Calculated properties

| Formula | Space group | Theory | Result |
|---|---|---|---|
| HoI6Na3 | C2 | r2SCAN+rVV10 | 5d-projected electron count per Ho site in the occupied bands 1.8; 5p-projected electron count per I site in the occupied bands 5.5; barycentre of the filled part of the I 5p band referenced to the valence band edge E_v -1.15 eV |
| AgIr2Sn4 | R-3m | r²SCAN | 5d-projected electron count per Ir site in the occupied bands 8.2; mean energy of the filled iridium 5d states measured from the Fermi level -2.74 eV; 4d-projected electron count per Ag site in the occupied bands 9.8; mean energy of the filled silver 4d states measured from the Fermi level -5.00 eV; 5s-projected electron count per Sn site in the occupied bands 1.4; mean energy of the filled tin 5s states measured from the Fermi level -7.62 eV |
| AsF12LiXe3 | P2_1 | r2SCAN+rVV10 | 2p-projected electron count per F site in the occupied bands 5.5; barycentre of the filled part of the F 2p band referenced to the valence band edge E_v -2.32 eV |
| YRh2Zn4 | P42/mnm | r²SCAN | 4d-projected electron count per Y site in the occupied bands 2.1; mean energy of the filled yttrium 4d states measured from the Fermi level -2.71 eV; 4d-projected electron count per Rh site in the occupied bands 8.8; mean energy of the filled rhodium 4d states measured from the Fermi level -2.24 eV; 3d-projected electron count per Zn site in the occupied bands 10; mean energy of the filled zinc 3d states measured from the Fermi level -7.36 eV |